Simulation summary

PET-MAD-S 1.6 (machine-learned potential) predicts that B20 CoSi (#198) (biaxial ε∥ = -3%, (001) plane) has an E(ε) − E(0) of 25.66 meV atom⁻¹ and a mean biaxial stress (tension positive) of -13.75 GPa.
In experiments on TiO2 (anatase, I41/amd), the hole mass is 0.8 m_e (298 K). r2SCAN gives cubic TiO2 (#225) an orientationally averaged effective hole mass (harmonic average) of 0.572 m_e.
In experiments on ZnNi (Pm-3m), a = 2.91 Å (CsCl type). PBE predicts that B2 ZnNi has a volumetric mass density of 8.498 g cm⁻³, a ⟨dNN⟩ of 2.507 angstrom, a unit-cell parameter a of 2.894 angstrom and an average distance from the Zn site to its 8 nearest neighbors of 2.507 angstrom.
r2SCAN gives trigonal AlScN2 (#156) (pressure: 20 GPa) an electron effective mass of 0.52 m_e.